DFT results

When lithium incorporated on the gallium sublattice next to fluorine in an interstitial position in GaN (net spin 1 μB at charge 0 and 0 μB at charge -1) is calculated with DD-r²SCAN + one-dimensional multiphonon theory with HSE06 coupling (remark: the same atoms are lower as another defect; such values missed their lab check badly, and real capture can be far faster), the direct multiphonon capture cross-section at 300 K (electron capture at charge 0) is 2.3e-23 cm².
When an F atom (bonded to Hf of the surface; one of 2 alike) of reacted NF3 (split into NO (with O from the slab, with no bond to the surface) and 3 × F (on Hf)) on amorphous HfO<sub>2</sub> with 6.7 F atoms/nm² (coverage 0.84 per nm²) is calculated with r²SCAN ΔSCF on r²SCAN+rVV10 geometries (remark: its lab check passed, but had no case like this; one small patch, and a learned potential made the glass; the surface is metastable, as it has a lower form; other products may be lower), the core-level F 1s binding energy (from the vacuum level of the adsorbate-free surface, calibrated to one measured line) is 689.99 eV.
When Pt(C<sub>2</sub>H<sub>5</sub>)F<sub>5</sub>* dissociation into PtF<sub>5</sub>* and C<sub>2</sub>H<sub>5</sub>* on Pt(111) is calculated with harmonic transition-state theory on RPBE//rev-vdW-DF2 (remark: only an estimate, as no saddle converged), the log10 of the forward rate constant in s⁻¹ (200 °C) is -8.2, the log10 of the forward rate constant in s⁻¹ (300 °C) is -4.6, the log10 of the forward rate constant in s⁻¹ (400 °C) is -2.1 and the log10 of the backward rate constant in s⁻¹ (300 °C, per site at unit coverages) is -1.1.
When a surface O atom (bonded to 2 Si, and to Hf of the adsorbate; 1.4 Å below the adsorbate-free surface's top heavy atom) beside intact adsorbed HfCl4 on (101) surface of α-cristobalite SiO<sub>2</sub> with NH<sub>2</sub> at a coverage of 4.9 nm⁻² (coverage 0.61 per nm²) is calculated with r²SCAN+rVV10 (remark: one of several forms of this termination; the surface is metastable, as it has a lower form), the shortest bond length O-Si is 1.65 Å, the longest bond length O-Si is 1.66 Å and the bond length O-Hf (to the adsorbate) is 2.58 Å.
We ran HSE06 (partly with r²SCAN force constants) + T-matrix on platinum incorporated on the aluminum sublattice in AlN (charge -3, Pt relaxed off the site) (remark: not checked against measurements; the defect's scattering is probably a little low; a charged defect's resonance can depend on the cell's size) and found that its lowest resonant phonon-scattering frequency (sharp or broad, from the scattering phase shifts) is 1.9 THz.
When the gas-phase ion-pair formation e⁻ + GaMe3(py) → GaMe2(py)⁺ + CH3⁻ + e⁻ (py: pyridine) is calculated with B2GP-PLYP-D3(BJ)//ωB97X-D3(BJ) (remark: not checked against measurements), the thermochemical threshold energy at 0 K is 7.78 eV.
We ran r²SCAN on vacant O site near the boundary between non-crystalline HfO<sub>2</sub> and non-crystalline Al<sub>2</sub>O<sub>3</sub> (4.1 Å into the amorphous HfO2 from interface 1, at a site bonded to 3 Hf) (remark: one site in one model; shallow levels aren't counted; a lower structure may be missing) and found that its stable charge with the Fermi level at the VBM of amorphous HfO2 is 2 e and its stable charge with the Fermi level at the CBM of amorphous HfO2 is -2 e.
We ran harmonic transition-state theory on rev-vdW-DF2 on the reaction CH3CHCH2* → CH3CHCH* + H* on Sc/Si-terminated ScSi(010) (axes c < a < b) (remark: this method missed its lab check on barriers) and found that its log10 of the forward rate constant in s⁻¹ (200 °C) is 6.2, its log10 of the forward rate constant in s⁻¹ (300 °C) is 7.5, its log10 of the forward rate constant in s⁻¹ (400 °C) is 8.5, its log10 of the backward rate constant in s⁻¹ (300 °C, per site at unit coverages) is 5.9 and its log10 of the reaction probability per collision from the gas (300 °C) is -2.5.
When neutral Si–O bond hydrolysis in Si(OSiH<sub>3</sub>)F<sub>2</sub>–OSiH<sub>3</sub> (SiO<sub>2</sub> cluster model) in water (4 further explicit waters, in pure water, associative path) is calculated with ωB97M-V/SMD//B3LYP-D4 (remark: this method missed its lab check), the gas-phase electronic part of the Gibbs energy barrier at 25 °C is -18.4 kJ/mol, the continuum solvation part of the Gibbs energy barrier at 25 °C is -2.0 kJ/mol, the zero-point part of the Gibbs energy barrier at 25 °C is 8.4 kJ/mol, the thermal enthalpy part of the Gibbs energy barrier at 25 °C is -3.5 kJ/mol and the entropic (-TΔS) part of the Gibbs energy barrier at 25 °C is 60.8 kJ/mol.
When Bi on Ge's site next to S on Ge's site in diamond-cubic Ge [Fd-3m] (in its lowest form at each charge) is calculated with r²SCAN, the lowest principal value of the elastic dipole (positive if it expands the crystal) (charge +1, Fermi level at the valence band top) is 3.8 eV, the middle principal value of the elastic dipole (positive if it expands the crystal) (charge +1, Fermi level at the valence band top) is 3.8 eV and the highest principal value of the elastic dipole (positive if it expands the crystal) (charge +1, Fermi level at the valence band top) is 14.3 eV.
We ran ωB97X-D3(BJ) on gaseous Zr(NMe2)3(O2CH)⁺ (doublet, cation of: tris(dimethylamido)(formato)zirconium) and found that its zero-point energy is 7.335 eV.
When a P atom (bonded to 3 F, and to Cu of the surface) of intact adsorbed PF3 on pristine copper (111) substrate (coverage 1.14 per nm²) is calculated with RPBE ΔSCF on r²SCAN+rVV10 geometries (remark: its lab check passed, but had no case like this), the core-level P 2p3/2 binding energy (from the Fermi level, calibrated to one measured line) is 133.78 eV.